Computed values

formula & system & method & remark & result \\
\hline
monoclinic hafnium oxide & S replacing O paired with a missing O atom, O sites: CN = 3 to Hf, d_avg = 2.08 Å, and CN = 3 to Hf, d_avg = 2.08 Å, M = 1 μB (q = +1), 0 μB (q = 0), metastable at q = 0 & r2SCAN & - & mass-weighted atomic displacement between the relaxed +1 and 0 charge states 3.18 amu^½ Å; maximum ionic displacement between the +1 and 0 charge states 0.14 Å \\
α-cristobalite SiO2(101) with 4.9 single silanols per nm² & C atom (in C3H8O2V; bonded to H, O and 2 C) of the adsorbed product of the step O-VO(OiPr)2* → O-VHO(OiPr)* + Me2C=O (earlier: VO(OiPr)3 binds at O-H and loses OiPr as iPrOH), coverage 0.61 per nm² & r2SCAN on r2SCAN+rVV10 geometries & the product may have lower forms & ground-state q_Bader(C) 0.43 e; Bader charge of C with the core hole (hole charge included) -0.56 e; change in adsorbate Bader electron population from the ground state to the core-hole state (overestimates electron transfer) 0.13 \\